CaO2 (calcium dioxide) (Pa-3), (100) slab by r²SCAN+rVV10 → ionisation energy 4.28 eV
YNbRu2 (210) (Fm-3m) by DFT-r2SCAN → WF 3.44 eV
Rb2Ga2Se3 (131) (C2/m) by r²SCAN+rVV10 (remark: perhaps lowered by a distortion) → γ_surf 0.34 J/m2
Ag2Al2Sn3GeS8 (P21) by DFT-HSE06 → calculated smallest direct gap 2.65 eV, calculated E_gap with SO coupling 2.47 eV
Mg18Ti6O23 (Pmmm) by DFT-r2SCAN → magnetic moment 0.00 μ_B/atom
Ba4Cu3O6Se (Im-3m) by r²SCAN+U → magnetic moment 0.00 μ_B/atom
PdGaGeIrTe2 (P21/c) by r²SCAN+rVV10 → heat of formation -0.45 eV atom⁻¹
Ti2TaNbC4 (10-10) (P63mc) by DFT-r2SCAN → γ_surf 2.12 J/m2
CuAlF4 (P21/c) by DFT-r2SCAN → ρ 3.63 g/cm³, energy relative to competing phases 126 meV per atom, cohesion energy 4.75 eV atom⁻¹
YTeCl (Pnma) by r²SCAN+rVV10 → modulus of elasticity in shear 16 GPa, Young modulus 41 GPa
Rb2PbW3O12 (R32) by DFT-r2SCAN → heat of formation -2.14 eV atom⁻¹
AcRhSi3 (31-4) (C2/m) by DFT-r2SCAN → WF 3.56 eV
Cu2Al2TeS3 (C2) by r²SCAN, averaged at 300 K, over all directions → average hole effective mass 0.90 m_e
Ba2Ta2O7 (Cmcm) by DFT-r2SCAN → ρ 7.63 g/cm³, energy relative to competing phases 14 meV per atom, cohesion energy 6.89 eV atom⁻¹
LuCu (150) (Cmcm) by DFT-r2SCAN → γ_surf 1.34 J/m2
CrMoO6 (P-1) by r²SCAN+rVV10 → heat of formation -1.83 eV atom⁻¹
CoZr4(AsO4)6 (R-3) by r²SCAN+U → compression modulus 85 GPa
La2MgGeO6 (Fm-3m) by DFT-r2SCAN → modulus of elasticity in shear 117 GPa, Young modulus 290 GPa
Ba4AgHgGeSb (P4/mmm), neutral Ag monovacancy, Ag-rich by DFT-r2SCAN → defect formation energy -0.08 eV
MgCdZn2S4 (Pmm2) by HSE06 with spin-orbit coupling where it matters, averaged at 300 K, over all directions → HSE06 mean hole effective mass m_h* 0.76 m_e
Ti12Tl5C8 (P-6m2) by DFT-r2SCAN → heat of formation -0.74 eV atom⁻¹
NaCuZnSiS4 (I-4) by DFT-HSE06 → calculated smallest direct gap 3.36 eV
Hf3Rh2Pb2 (I4/mmm) by DFT-r2SCAN → heat of formation -0.45 eV atom⁻¹
HgPt17S36 (P-3m1) by HSE06+D3 → calculated E_gap 0.00 eV
La2Ga2I (P63/mmc) by r²SCAN+rVV10 → magnetic moment 0.00 μ_B/atom
Cs12Ag5CuGeTa5Te5S19 (P1), neutral Ag monovacancy by r²SCAN+rVV10 → change in total cell magnetization due to one vacancy 1 μB
IrCu (P63/mmc) by DFT-r2SCAN → ρ 16.24 g/cm³, energy relative to competing phases 33 meV per atom, cohesion energy 5.46 eV atom⁻¹, density of states at the Fermi level 0.84 per eV per atom
Ba2MgF6 (I4/mmm) by DFT-r2SCAN → ρ 5.15 g/cm³, energy relative to competing phases 6 meV per atom, cohesion energy 5.30 eV atom⁻¹
KLiPt4Al8 (R-3m) by DFT-r2SCAN → compression modulus 73 GPa
Nb4VS4 (I4/m) by DFT-r2SCAN → magnetic moment 0.00 μ_B/atom
Co15Ge4Si26 (001) (C2/m), no spin by DFT-r2SCAN → WF 5.01 eV
rutile-type zirconium(IV) oxide (P42/mnm) by the study of doping limits (r²SCAN, against HSE06's band edges) → E_F − E_V at the p-type doping limit 1.06 eV